Simulation summary

Crystal	Case	Functional	Remark	Result
bare Mo(110) surface	reaction MoCl5 → MoCl5* (between the inhibitors) at a full inhibitor layer of butylamine (bound by BuNH2 → C4H10N* + ½ H2; 5.9 per nm²), less one molecule per cell,, lateral cell area: 1.54 nm²	r2SCAN+rVV10	not checked against measurements; the top may be a constrained point on the way into the layer	E_TS relative to the separated reactants -1.49 eV
bare Cu(111) surface	reaction HfCp(NMe2)3 → Hf(C5H5)(NMe2)2* + NMe2* (HfCp(NMe2)3 = (cyclopentadienyl)tris(dimethylamido)hafnium) at a full inhibitor layer of methanesulfonic acid (bound by MeSO3H → CH3SO3* + ½ H2; 5.4 per nm²), lateral cell area: 1.48 nm²	rev-vdW-DF2//r2SCAN+rVV10	not checked against measurements; a lower path may exist; a surface atom is drawn up, over an unknown barrier; an inhibitor lifts off the surface, over an unknown barrier; an unconfirmed saddle; includes a rearrangement of the surface; the inhibitors move aside, over an unknown barrier; the reference layer relaxed to a lower form	E_TS relative to the separated reactants 0.90 eV; E_TS − E_IS, with the adsorbed state as initial state (IS) 1.53 eV; ΔE_TS, inhibited minus uninhibited surface, each at its best site 1.10 eV